First-principles data

Crystal, Case, Functional, Remark, Result
"Ge(111) capped by a monolayer of H, one on each topmost Ge", "etch step (*Ge)SiH2Cl + H(g) → *Ge• + SiH3Cl(g) (H• breaking the last Si-Ge back bond, from the Si side), 1.25 nm² supercell", r2SCAN+rVV10, not checked against measurements, "adsorption energy before reaction (negative if bound) -0.05 eV; reaction energy (from the separated reactants to the separated products) -1.14 eV; reaction energy (from the separated reactants to the adsorbed products, before desorption) -1.39 eV; desorption energy of the gaseous product 0.25 eV"
H/Si(100)-(2×1) with H-Si-Si-H dimers, "etch step (*Si)2(*SiH)SiH + H(g) → (*Si)2SiH2 + *SiH (H• breaking the Si-Si dimer bond; doped with P; P in place of a subsurface Si, two bonds from the site), cell area 1.18 nm²", HSE06-D3(BJ)//r2SCAN+rVV10, "not checked against measurements; a state is metallic, and so sensitive to the k-mesh; its electronic state is in doubt; the radical is already chemically bound", adsorption energy before reaction (negative if bound) -1.33 eV
α-cristobalite SiO2(101) surface with a single-silanol density of 4.9 nm⁻², "reaction O-V(NMe2)3* + H2O → O-V(NMe2)2(OH)* + HNMe2 (co-reactant's ligand exchange; following O-H* + V(NMe2)4 → O-V(NMe2)3* + HNMe2; the grafted V is bonded to one O of the surface), 1.63 nm² supercell", ωB97M-V//r2SCAN+rVV10, not checked against measurements; the reference surface isn't in its lowest form; the reference surface relaxed to a lower form, "adsorption energy before reaction (negative if bound) -0.53 eV; reaction energy (from the separated reactants to the separated products) -0.18 eV; reaction energy (from the separated reactants to the separated products, at the best site found) -0.41 eV; reaction energy (from the separated reactants to the adsorbed products, before desorption) -0.82 eV; desorption energy of the gaseous product 0.64 eV"
"hydroxylated α-Al2O3(0001), with 15.3 bridging OH per nm²", "reaction O-H* + InEt3 → O-InEt2* + C2H6 (first ligand exchange), 1.37 nm² cell", RPBE//r2SCAN+rVV10, not checked against measurements, "adsorption energy before reaction (negative if bound) 0.31 eV; reaction energy (from the separated reactants to the separated products) -0.67 eV; reaction energy (from the separated reactants to the adsorbed products, before desorption) -0.39 eV; desorption energy of the gaseous product -0.29 eV"